Computed values

reduced-density amorphous InGaZnO4 (ρ = 4.75 g cm⁻³), H atom (of a hydroxyl; nearest O at 0.963 and 2.87 Å; its O has Zn at 1.96 Å (which has 4 O), In at 2.22 Å (5 O)) at interstitial H (charge -1; as a hydroxyl; nearest metals Zn at 2.4 Å, In at 2.7 Å, Ga at 3.0 Å, Zn at 3.4 Å and Zn at 4.0 Å) by LAK on r2SCAN geometries (remark: such values missed their lab check, which had only other elements; a learned potential made the glass; metals trap two of the electrons, and in HSE06 such forms are almost never as stable as charge +1; includes a lasting rearrangement of the glass) → ²H C_Q 0.319 MHz, η (EFG) 0.02